We ran rSCAN on WMn2AlB4 [Pmmm] and found that its near-Fermi-level density of states (DOS, window half-width ≈ 0.2 eV) is 0.345 states/eV per atom, its degree of spin polarisation around E_F is -39.21 % and its maximum local spin moment is 2.077 Bohr magnetons.
We ran PET-OMat-S (machine-learned potential) on CrPd2 [P21/m] and found that its bulk modulus is 126 GPa.
We ran SevenNet-l3i5 (machine-learned potential) on Mo2Co5Ni [No. 38] and found that its V/N is 12 Å³/atom.
We ran HSE06 on KBaAs [P-62m] and found that its heat of formation is -0.8 eV per atom.
We ran MEAM (force field) on VPd5 [No. 65] (remark: without LO-TO splitting) and found that its highest optical phonon frequency at Γ is 249 cm^-1.
When Ca2HfBiO6 [R3] (+2% uniaxial strain along [1-100]) is calculated with r2SCAN, the near-Fermi-level density of states (DOS, window half-width ≈ 0.2 eV) is 0.367 states/eV per atom, the strain energy is 2.899 meV per atom and the uniaxial stress (tension positive) is 3.436 GPa.
When C2H5N3O3 [No. 9] (P = 3 GPa) is calculated with r2SCAN+rVV10 (remark: doubtful), the CBM effective mass is 2.27 m_0.
When Zr4CrN5 [No. 166] (+1.2% axial strain in the [0001] direction) is calculated with PBEsol (remark: doubtful), the magnetization M is 0.2 Bohr magnetons per atom.